Calculated properties

Task: estimate the PBEsol ΔSCF on r²SCAN+rVV10 geometries result for a surface Ru atom (bonded to H and 9 Ru; 1.2 Å below the adsorbate-free surface's top heavy atom) beside adsorbed atomic H on Ru(0001), with a quarter layer of O in hcp hollows (2×2) (coverage 0.99 per nm²).
Answer: binding energy of the Ru 3d5/2 photoemission line (zero at the Fermi level, calibrated using one measured line) 279.54 eV and binding energy offset of the ruthenium 3d5/2 photoemission peak from the substrate's own peak -0.46 eV

Q: What does r²SCAN ΔSCF on r²SCAN+rVV10 geometries give for a surface Ru atom (bonded to 6 Al and 4 Ru, and to Xe of the adsorbate; level with the adsorbate-free surface's top heavy atom) beside reacted XeF2 (split into Xe (on Ru), F (on Al) and F (on Al and Ru)) on bare RuAl(110) surface (adsorbed at an areal density of 1.00/nm²) (remark: its lab check passed, but had no case like this; its calibration, in a metal, may not carry over; other products may be lower)?
A: The binding energy of the Ru 3d5/2 photoemission line (zero at the Fermi level, calibrated using one measured line) is 278.58 eV.

Task: estimate the PBEsol ΔSCF on r²SCAN+rVV10 geometries result for a Ru atom (in C8H10O2Ru; bonded to 6 C, and to O and 2 Mo of the surface) of reacted tricarbonyl(2,3-dimethylbutadiene)ruthenium (split into C8H10O2Ru (on Mo and O) and CO (on Mo)) on Mo(110)-(2×1) with 0.5 ML of O in threefold hollow sites (adsorbed at an areal density of 0.89/nm²) (remark: its lab check passed, but had no case like this; its calibration, in a metal, may not carry over; other products may be lower; less sure for a transition metal in a compound).
Answer: binding energy of the Ru 3d5/2 photoemission line (zero at the Fermi level, calibrated using one measured line) 280.55 eV